{"compound": "Al0.25Ga0.75N/GaN(0001) heterostructure with an interfacial N atom replaced by Sb", "system": "2.85×10¹⁴ per cm²", "method": "r²SCAN", "segregation energy from bulk GaN [eV]": -0.03, "segregation energy from bulk Al0.25Ga0.75N [eV]": -0.48, "energy change on moving the impurity from the interior of GaN to the interior of Al0.25Ga0.75N [eV]": 0.46, "band offset shift (Al0.25Ga0.75N − GaN) [eV]": -0.14}
{"compound": "CoSi2(001)/Si(001) interface containing a half-occupied Co plane, with Mo substituted for Co", "system": "0.84×10¹⁴ per cm²", "method": "r²SCAN", "remark": "another sort of site lies lower; the contact is strongly strained; an idealized interface; this method failed its lab check", "segregation energy from bulk CoSi2 [eV]": -0.94}
{"compound": "interfacial hydrogen interstitial in the TiN(001)/InP(001) contact", "system": "1.43×10¹⁴ per cm²", "method": "r²SCAN", "remark": "the contact is strongly strained; an idealized interface; this method failed its lab check on Si and Ge", "segregation energy from bulk InP [eV]": -1.95, "segregation energy from bulk TiN [eV]": -2.72, "energy change on moving the impurity from the interior of InP to the interior of TiN [eV]": 0.77}
{"compound": "Al in place of Si at the interface of Mo(110) on 4H-SiC(0001)", "system": "0.61×10¹⁴ per cm²", "method": "r²SCAN", "remark": "the reference site may not be converged; an idealized interface; this method failed its lab check on Si and Ge", "segregation energy referenced to the 4H-SiC interior (negative favours the interface) [eV]": -0.75}
{"compound": "GeO2/Ge(111) heterojunction with Sb replacing an interfacial Ge atom", "system": "1.79×10¹⁴ per cm²", "method": "HSE", "remark": "another sort of site lies lower; an idealized interface; this method failed its lab check", "E(impurity at interface) − E(impurity in bulk Ge) [eV]": -0.08}
{"compound": "P substituting for Si at the TaSi2(10-10)/Si(001) interface", "system": "0.56×10¹⁴ per cm²", "method": "r²SCAN", "remark": "the contact is strongly strained; the reference site may not be converged; an idealized interface; this method failed its lab check", "E(impurity at interface) − E(impurity in bulk Si) [eV]": -0.84, "segregation energy from bulk TaSi2 [eV]": -0.51}
{"compound": "Zr in place of Ti at the interface of C54-TiSi2(311) on Si(111)", "system": "0.43×10¹⁴ per cm²", "method": "r²SCAN", "remark": "the contact is strongly strained; an idealized interface; this method failed its lab check", "segregation energy from bulk C54-TiSi2 [eV]": -0.23}
{"compound": "As in place of Ge at the interface of GeO2 on Ge(111)", "system": "1.79×10¹⁴ per cm²", "method": "HSE", "remark": "a nearly equal site gives another shift; an idealized interface; this method failed its lab check", "E(impurity at interface) − E(impurity in bulk Ge) [eV]": -0.08}
{"compound": "Sb_Ge substitutional defect at the interface between Al(001) and Ge(001)", "system": "1.55×10¹⁴ per cm²", "method": "r²SCAN", "remark": "the reference site may not be converged; an idealized interface; this method failed its lab check", "E(impurity at interface) − E(impurity in bulk Ge) [eV]": -0.90}
{"compound": "O as an interstitial at the interface of C54-TiSi2(311) on Si(111)", "system": "1.3×10¹⁴ per cm²", "method": "HSE", "remark": "the contact is strongly strained; an idealized interface; the same calculation in r2SCAN failed its lab check", "E(impurity at interface) − E(impurity in bulk Si) [eV]": -0.66, "segregation energy from bulk C54-TiSi2 [eV]": -1.93, "solution energy difference of the dopant, C54-TiSi2 minus Si [eV]": 1.27}
{"compound": "B_Si substitutional defect at the Si(001)-SiO2 interface, rough-interface model", "system": "1.69×10¹⁴ per cm²", "method": "HSE", "remark": "a nearly equal site gives another shift; an idealized interface; this method failed its lab check", "E(impurity at interface) − E(impurity in bulk Si) [eV]": 0.02}
{"compound": "AlAs/GaAs(001) heterostructure with an interfacial As atom replaced by P", "system": "1.56×10¹⁴ per cm²", "method": "HSE", "segregation energy from bulk GaAs [eV]": -0.11, "segregation energy from bulk AlAs [eV]": 0.00, "energy change on moving the impurity from the interior of GaAs to the interior of AlAs [eV]": -0.11, "band offset shift (AlAs − GaAs) [eV]": 0.00}
{"compound": "Al substituting for Si at the NiSi(001)/Si(001) interface", "system": "1.12×10¹⁴ per cm²", "method": "HSE", "remark": "the contact is strongly strained; this method puts another site lower; an idealized interface; the same calculation in r2SCAN failed its lab check", "E(impurity at interface) − E(impurity in bulk Si) [eV]": -1.69, "segregation energy from bulk NiSi [eV]": -0.13, "transfer energy from bulk Si to bulk NiSi [eV]": -1.56}
{"compound": "S in place of Si at the interface of Er3Si5(0001) on Si(111)", "system": "1.3×10¹⁴ per cm²", "method": "r²SCAN", "remark": "a lone dopant may differ; an idealized interface; this method failed its lab check", "E(impurity at interface) − E(impurity in bulk Si) [eV]": -2.08, "segregation energy from bulk Er3Si5 [eV]": 0.69, "transfer energy from bulk Si to bulk Er3Si5 [eV]": -2.77, "Schottky barrier height change for electrons relative to the clean interface [eV]": -0.02}
{"compound": "Se in place of Ge at the interface of PdGe(001) on Ge(111)", "system": "1.2×10¹⁴ per cm²", "method": "HSE", "remark": "the reference site may not be converged; an idealized interface; the same calculation in r2SCAN failed its lab check", "E(impurity at interface) − E(impurity in bulk Ge) [eV]": -2.43, "segregation energy from bulk PdGe [eV]": -1.48, "transfer energy from bulk Ge to bulk PdGe [eV]": -0.95}
{"compound": "W-for-Ti substitution at the TiN/In0.5Ga0.5As interface, TiN(001) ∥ In0.5Ga0.5As(001)", "system": "0.72×10¹⁴ per cm²", "method": "r²SCAN", "remark": "the contact is strongly strained; an idealized interface; this method failed its lab check on Si and Ge", "segregation energy from bulk TiN [eV]": -0.51}
{"compound": "O as an interstitial at the interface of Si on Si0.75Ge0.25(001)", "system": "0.83×10¹⁴ per cm²", "method": "r²SCAN", "remark": "the alloy is an ordered stand-in; a nearly equal site gives another shift", "segregation energy from bulk Si0.75Ge0.25 [eV]": 0.01, "E(impurity at interface) − E(impurity in bulk Si) [eV]": -0.05, "change in the band offsets of Si relative to Si0.75Ge0.25 [eV]": 0.00}
{"compound": "Ga substituting for Si at the TiSi(111)/Si(001) interface", "system": "0.56×10¹⁴ per cm²", "method": "r²SCAN", "remark": "the reference site may not be converged; an idealized interface; this method failed its lab check", "E(impurity at interface) − E(impurity in bulk Si) [eV]": -0.88, "segregation energy from bulk TiSi [eV]": -0.70}
{"compound": "C substituting for Ge at the NiGe(101)/Ge(111) interface", "system": "1.79×10¹⁴ per cm²", "method": "HSE", "remark": "another sort of site lies lower; a lone dopant may differ; an idealized interface; the same calculation in r2SCAN failed its lab check", "E(impurity at interface) − E(impurity in bulk Ge) [eV]": -0.42, "segregation energy from bulk NiGe [eV]": -1.10, "transfer energy from bulk Ge to bulk NiGe [eV]": 0.68}
{"compound": "Sc in place of Al or Ga at the interface of Al0.25Ga0.75N on GaN(0001)", "system": "2.85×10¹⁴ per cm²", "method": "HSE", "segregation energy from bulk GaN [eV]": -0.03, "segregation energy from bulk Al0.25Ga0.75N [eV]": 0.03, "energy change on moving the impurity from the interior of GaN to the interior of Al0.25Ga0.75N [eV]": -0.06, "band offset shift (Al0.25Ga0.75N − GaN) [eV]": -0.01}
{"compound": "substitutional Al impurity (Ge or Si site) at the SiO2/Si0.75Ge0.25(001) interface", "system": "0.83×10¹⁴ per cm²", "method": "r²SCAN", "remark": "an idealized interface; this method failed its lab check", "segregation energy from bulk Si0.75Ge0.25 [eV]": -0.81}
{"compound": "GaAs/Ge(001) heterojunction with In replacing an interfacial Ge atom", "system": "1.55×10¹⁴ per cm²", "method": "HSE", "E(impurity at interface) − E(impurity in bulk Ge) [eV]": -0.72}
{"compound": "Si0.5Ge0.5/Si(111) heterostructure with an interfacial Ge or Si atom replaced by B", "system": "1.95×10¹⁴ per cm²", "method": "HSE", "remark": "the alloy is an ordered stand-in", "E(impurity at interface) − E(impurity in bulk Si) [eV]": -0.29, "segregation energy from bulk Si0.5Ge0.5 [eV]": 0.07, "transfer energy from bulk Si to bulk Si0.5Ge0.5 [eV]": -0.36}
{"compound": "interstitial fluorine atom at the interface of In0.5Ga0.5P grown on (001)-oriented GaAs", "system": "1.56×10¹⁴ per cm²", "method": "r²SCAN", "segregation energy from bulk GaAs [eV]": -0.30, "segregation energy from bulk In0.5Ga0.5P [eV]": -0.24, "energy change on moving the impurity from the interior of GaAs to the interior of In0.5Ga0.5P [eV]": -0.07}